[DFT (PBE)] monoclinic Na₂CrF₄ (P2₁/c, monoclinic): net spin moment = 0.0 μB per atom
[r2SCAN+rVV10] cubic Cs₂YInCl₆ (Fm3̄m, cubic): mass density = 3.23 g/cm³, E_hull (compound itself excluded from the hull) = 50 meV per atom, cohesive energy = 3.89 eV atom⁻¹
[DFT (r2SCAN)] triclinic Cu₂ZnTcO₆ (P1̄, triclinic): highest magnetic moment on any atom = 0.66 Bohr magnetons, magnetisation μ_0M = 0.00 T, E(lowest non-FM order) − E(FM) = -5 meV per magnetic atom
[DFT (PBE)] rhombohedral Li₉Si₂ (R3̄m, rhombohedral): net spin moment = 0.0 μB per atom
[DFT (r2SCAN)] orthorhombic Na₂ZrSnS₄ (Cmmm, orthorhombic): heat of formation = -1.3 eV atom⁻¹
[r2SCAN0] tetragonal yttrium oxide fluoride: net spin moment = 0.0 μB per atom
[r2SCAN+U] orthorhombic yttrium chromate(VI) (C222, orthorhombic): mass density = 3.10 g/cm³, E_hull (compound itself excluded from the hull) = 71 meV per atom
[r2SCAN+rVV10] monoclinic Hg₄B₆O₁₁ (Cm, monoclinic): mass density = 6.73 g/cm³, cohesive energy = 5.36 eV atom⁻¹
[G0W0 with spin-orbit coupling] tetragonal perovskite strontium hafnium oxide: calculated band gap = 6.3 eV; vs measured: SrHfO3 (cubic perovskite, Pm-3m): band gap = 6.1 eV
[r2SCAN+rVV10] tetragonal RbGd₂GaS₅ (I4/mcm, tetragonal): net spin moment = 0.0 μB per atom
[DFT (r2SCAN)] orthorhombic La₂Au₂ZnAl (Pmc2₁, orthorhombic), NSP calculation: mass density = 9.15 g/cm³, cohesive energy = 4.05 eV atom⁻¹, DOS at E_F = 0.825 per eV per atom
[r2SCAN+U] monoclinic Rb₂FeO(PO₄) (Cc, monoclinic): net spin moment = 0.0 μB per atom
[DFT (r2SCAN)] LuTiVB6 (P6/mmm): volume = 9 Å³ per atom
[DFT (r2SCAN)] tetragonal Cr₃GeN (P4/mbm, tetragonal), NSP calculation: bulk modulus B = 263 GPa
[DFT (PBE)] orthorhombic CaGe₂F₆ (Pmn2₁, orthorhombic): net spin moment = 0.0 μB per atom
[DFT (PBE)] tetragonal Ti₂ON (P4/mmm, tetragonal): volume = 10 Å³ per atom
[DFT (r2SCAN)] tetragonal Ba₄CdS₅ (I4/m, tetragonal): volume = 31 Å³ per atom
[a study of an altermagnet's splitting in HSE06 (with r2SCAN+U's k-mesh correction)] orthorhombic MnFeF₅ (C222₁, orthorhombic): HSE06 mean altermagnetic band splitting = 0.082 eV
[DFT (r2SCAN)] tetragonal K₂CuMnFeS₄ (P4₂22, tetragonal): volume = 22 Å³ per atom
[r2SCAN0] KCaB3O3F6 (P-6c2): volume = 13 Å³ per atom
[HSEsol] Ba2SiTeS3 (Pnma): calculated smallest direct band-gap energy E_g,dir = 3.11 eV, calculated E_g^SOC = 2.92 eV, mass density = 4.38 g/cm³, E_hull (compound itself excluded from the hull) = 40 meV per atom
[DFT (r2SCAN)] tetragonal YBeC (P4/nmm, tetragonal): mass density = 4.52 g/cm³, cohesive energy = 5.51 eV atom⁻¹, DOS at E_F = 0.24 per eV per atom
[PBEsol against the same mixture relaxed again] monoclinic Li₃DyS₃ (Pm, monoclinic), compare: mixture: formation energy with respect to competing phases (PBEsol) = 45 meV per atom
[r2SCAN+rVV10] hexagonal LuHBr₂ (P6₃/mmc, hexagonal): volume = 21 Å³ per atom